perovskite BaZrO3 with 1 Zr replaced by C in a supercell of 8 formula units, stress-free, space group Cm, pseudocubic axes a ≤ b ≤ c, single domain at 0 K and fixed strain; LDA (remark: not checked against measurements; the cell is polar, so this may be a frozen ferroelectric's response); ΔD/(ε_0 ΔE) along c between E = ±1 MV/cm: 38.3; P_ind (1 MV/cm, c axis, stiffer polarity): 3.23 μC/cm²; dielectric energy density at 1 MV/cm along the stiffer of the ±c directions: 1.62 J/cm³; dielectric polarization induced by a c-axis bias of 1 MV/cm of the softer polarity: 3.37 μC/cm²; ESD at 1 MV/cm (along c, softer polarity): 1.71 J/cm³
hydroxylated α-phase Al2O3(0001) with 15.3 bridging OH per nm², after replacing 10.2 OH per nm² with Br, reaction OH(surface) + 1/2 Br2(g) → Br(surface) + 1/2 O2(g) + 1/2 H2(g), cell area 1.37 nm²; rev-vdW-DF2//r2SCAN+rVV10 (remark: not checked against measurements; a rebuilt layer, which a real surface needn't reach); average ΔE of reaction over the coverage range from zero to the present coverage: 2.37 eV
reaction HCOOH* → HCO* + OH* on Ir(111) precovered with 1.9 hfac per nm², 1.61 nm² cell, hfac: hexafluoroacetylacetonate; optB88-vdW//rev-vdW-DF2 (remark: the same calculation in rev-vdW-DF2 missed its lab check on clean surfaces' barriers); activation energy (E_a) relative to the adsorbed reactant state: 0.54 eV
Ru [P63/mmc], (0001) cleavage through a layer of substitutional Ta on Ru sites, 15.79 Ta atoms/nm² (1 per primitive in-plane cell), charge-neutral supercell, cleaved between atomic layers 2.13 Å apart; RPBE on rescaled r2SCAN geometries (remark: not checked against measurements; may be of another magnetic state); change in work of separation per Ta solute atom vs. the undoped crystal, without surface relaxation: 0.04 eV; peak cohesive stress in unrelaxed cleavage, approximated by the stress at r2SCAN's peak-stress opening: 34.4 GPa; peak traction change Δσ_max/σ_max,0 relative to the pure crystal (estimated at the r²SCAN peak opening): 0.9 %
magnesium and molybdenum co-doped zinc blende AlN, 6.25 at.% Mg and 2.08 at.% Mo on the cation sublattice, fully relaxed, single Al44Mg3MoN48 SQS; r2SCAN+rVV10; ECN of N: 3.9; average first-shell bond length of N: 1.897 Å
AlN, titanium-for-aluminum substitution (Ti_Al), charge 0, spin 1/2, about Cs symmetry, nucleus: N with 3 Al at 1.86 to 1.88 Å and 1 Ti at 2.00 Å, 2.0 Å from the atom with the most spin, mean of 2 alike; HSE06; ¹⁴N principal hyperfine coupling constant (smallest in magnitude): -0.35 MHz; nitrogen-14 hyperfine interaction tensor eigenvalue with the middle absolute value: -3.23 MHz; largest-magnitude principal value of the ¹⁴N hyperfine tensor: -3.83 MHz; core polarisation term of the ¹⁴N isotropic HFCC: -0.15 MHz
amorphous oxide of In and Zn in the atomic ratio 1:3, In atom (neighbours O at 2.05, 2.13, 2.22, 2.23, 2.28 and 2.44 Å; nearest metal In at 3.20 Å; 2.62 Å from the defect) at interstitial H (charge +1; as a hydroxyl; nearest metals Zn at 2.4 Å, In at 2.5 Å, Zn at 2.5 Å, In at 2.6 Å and Zn at 3.0 Å); HSE06 ΔSCF on r2SCAN geometries (remark: not checked against measurements; a learned potential made the glass; without the cell's charged background, about 0.2 eV higher per unit of positive charge); indium 3d core-level binding energy minus its mean value in the film without defects: 0.38 eV
an As vacancy near the interface of pseudomorphic In0.5Al0.5As on In0.5Ga0.5As(001), 2.2 Å into the In0.5Al0.5As from interface 1, at a site bonded to 2 Al + 2 In; HSE06 (remark: one site in one model; one charge is only metastable; this method missed its lab check; includes rebonding); mass-weighted distortion ΔQ (+1/-1): 14.6 amu^½ Å
polar Pca2₁ phase of HfO2 with 12.5 cat.% Y and 6.25 cat.% Mo, zero stress, one Hf26Y4Mo2O64 SQS supercell, coherent switching, oxygen moving across the cation planes, Pbcm pathway; r2SCAN+rVV10; transition-state volume per cation: 32.94 Å³; theoretical E_gap (at the transition state): 1.4 eV
loss of one H atom from adsorbed CH3CH2OH to the Mo(110) surface, leaving CH3CH2O* and H*, at an oxygen precoverage of 10.7 atoms per nm², A = 1.12 nm²; harmonic transition-state theory on optB88-vdW//rev-vdW-DF2 (remark: the same calculation in rev-vdW-DF2 missed its lab check on clean surfaces' barriers; the layer has a lower arrangement that the search missed); log10 of the forward rate constant in s⁻¹ at 200 °C: 6.8; log10 of the forward rate constant in s⁻¹ at 300 °C: 7.8; log10 of the forward rate constant in s⁻¹ at 400 °C: 8.6
bulk ZnO (P63mc) in which thallium occupies 2.78% of the zinc positions (impurity density 1.2×10²¹ cm⁻³), neutral dopants arranged periodically, fixed undoped r2SCAN cell, without spin-orbit interaction; HSE06 on r2SCAN geometries (remark: not checked against measurements; unreliable, as the coarse k-mesh may polarize the carriers falsely; its carriers are neither clearly free nor bound); magnetic moment per dopant atom: 1 μ_B; local magnetic moment of Tl: 0.24 μ_B; mag. moment on the atoms bonded to Tl: 0.43 μ_B
reaction NH3* + I* → NH2* + HI* on the Co/Si-terminated CoSi2(110) surface; rev-vdW-DF2 (remark: not checked against measurements); ΔE of reaction with adsorbates at infinite separation: 0.97 eV
Pt [Fm-3m], Nb_Pt at the 1/2⟨110⟩ edge dislocation, b = 1/2⟨110⟩, line direction ⟨112⟩, slip plane (111), defect spacing of 9.6 Å along the line; r2SCAN on PBEsol geometries (remark: this method missed its lab check in other metals); defect–dislocation interaction energy, with attraction counted as positive: 0.07 eV
an extra Ga atom in amorphous WN, relaxed from the largest voids, mean over sites; r2SCAN (remark: not checked against measurements; a learned potential made the glass; the glass settled further at some sites; an estimate, as the glass settled further at some sites); solution energy with bulk gallium as the reference state: 0.94 eV
Y/V co-doped tetragonal HfO2 (P42/nmc) with 9.38% Y and 9.38% V on the cation sites, fully relaxed, single Hf26Y3V3O64 SQS; r2SCAN (remark: the same calculation in r2SCAN+rVV10 missed its lab check); total energy relative to the ferroelectric orthorhombic phase (Pca21): -14.5 meV per formula unit
Zn/Ge co-doped rocksalt GaN with 16.7% Zn and 16.7% Ge on the cation sites, fully relaxed, single Ga32Zn8Ge8N48 SQS; r2SCAN+rVV10; ECN of Ga: 5.9; average first-shell bond length of Ga: 2.105 Å; ECN of Ge: 5.9; average first-shell bond length of Ge: 2.030 Å; ECN of Zn: 5.9; average first-shell bond length of Zn: 2.180 Å
interstitial H near the SiO2/GaN(1-100) interface, within amorphous SiO2, 3.3 Å off interface 1, attached to 1 O in charge state q = +1, to 1 Si in charge state q = -1; TASK (remark: one site in one model; shallow levels aren't counted; its depth differs with its charge); equilibrium trap charge state with the Fermi level at E_v of GaN: 1 e; stable defect charge state at E_F = E_C of GaN: -1 e
an adlayer of atomic Cl on Al-terminated Ni2Al3(10-11), 1.21 nm² cell; r2SCAN+rVV10//rev-vdW-DF2 (remark: not checked against measurements); ΔE_f per adsorbate at 0.8 nm^-2 vs. Cl2(g), mean: -3.14 eV; ΔE_f per adsorbate at 4.1 nm^-2 vs. Cl2(g), mean: -2.95 eV; ΔE_f per adsorbate at 5.8 nm^-2 vs. Cl2(g), mean: -2.83 eV; ΔE_f per adsorbate at 8.3 nm^-2 vs. Cl2(g), mean: -2.67 eV; ΔE_f per adsorbate at 9.9 nm^-2 vs. Cl2(g), mean: -2.56 eV; ΔE_f per adsorbate at 10.8 nm^-2 vs. Cl2(g), mean: -2.45 eV
a-Si3N4 surface at coverages of 4.3 nm⁻² for NH2 and 4.3 nm⁻² for NH, etch step (*N)2(*NH)Si(NH2) + HF(g) → (*N)(*NH)SiF(NH2) + *NH (HF breaking the Si-N back bond (to *N), with a neighbouring group of the surface as the proton's relay), Si site with initial Si-N bond lengths of 1.71, 1.71, 1.81 and 1.85 Å, cleavage of the 1.85 Å bond, 1.16 nm² surface cell; rev-vdW-DF2//r2SCAN+rVV10 (remark: r2SCAN+rVV10 missed its lab check on barriers; a higher saddle may lie on the way; its edge-sharing tetrahedra may be unusually reactive; one patch of a glass that a learned potential made; one site of one small amorphous model; the saddle covers only a later part of the step; the saddle covers only part of the step; the surface is metastable, as it has a lower form); activation energy of the reverse reaction: 1.85 eV
amorphous Ga-Zn oxide (Ga:Zn = 1:1), O atom (bonded to 1 Ga and 2 Zn at 1.78 to 1.95 Å), defect-free, quenched sample 4; r2SCAN with semicore states (remark: such values missed their lab check; a learned potential made the glass); ¹⁷O C_Q: 5.11 MHz
the gas-phase ligand exchange CoCl2 + Si2H6 → CoHCl + SiH3SiH2Cl; transition-state theory with Eckart tunneling on r2SCAN-D4//ωB97X-D3(BJ) (remark: not checked against measurements); log₁₀ of the rate coefficient in cm³ molecule⁻¹ s⁻¹ at 100 °C in the high-pressure limit: -19.8; log₁₀ of the rate coefficient in cm³ molecule⁻¹ s⁻¹ at 200 °C in the high-pressure limit: -17.7; log₁₀ of the rate coefficient in cm³ molecule⁻¹ s⁻¹ at 300 °C in the high-pressure limit: -16.8; log₁₀ of the rate coefficient in cm³ molecule⁻¹ s⁻¹ at 400 °C in the high-pressure limit: -16.2
free-standing Hf0.5Zr0.5O2 slab (parent phase: polar orthorhombic Pca21, orientation: (111), cation layers: 6), polarization parallel to c, Hf and Zr on alternate planes, 1×2 cell, 2 × (OH⁻ added at the polarization's positive face, H⁺ added at its negative face), 2 La substituting Hf and 1 O vacancy per 91 Å² cell, dopants in the outermost cation layer at the polarization's negative face; r2SCAN on r2SCAN+rVV10 geometries (remark: the same calculation in r2SCAN+rVV10 missed its lab check; includes a lasting rearrangement of the host); energy of segregation from the slab's innermost layers (negative when energetically favourable): -1.813 eV per La
As dangling bond (backed by one Al, one Ga and one In) with added O near the interface of Al2O3 on As-terminated In0.5Ga0.5As(001), 0.8 Å into In0.5Ga0.5As from its As-terminated (001) underside, which forms interface 2 with Al2O3; r2SCAN (remark: one site in one model; the defect moves or rebonds away from this site; the site was built around H, so may be tight; a lower structure may be missing; the passivant also bonds to other atoms; not checked against measurements); O binding energy at fixed charge state q = +1 (free-atom reference, positive = bound): 6.10 eV; binding energy relative to an isolated O atom (positive if bound) with the Fermi level at the valence band maximum of In0.5Ga0.5As: 6.10 eV; energy cost of removing the bound O as a free atom with E_F at mid-gap of In0.5Ga0.5As: 6.10 eV
monoclinic ZrO2, yttrium–fluorine defect pair (Y_Zr–F_O), charge +1, spin 1/2, on the O site with 3 Zr at a mean 2.09 Å, about C1 symmetry, nucleus: Zr with 7 O at 2.07 to 2.19 Å, 2.16 Å from the atom with the most spin; PBEsol on HSE06 geometries; C_Q(⁹¹Zr): -15.9 MHz; site spin magnetisation (Voronoi-cell integration): -0.014 electrons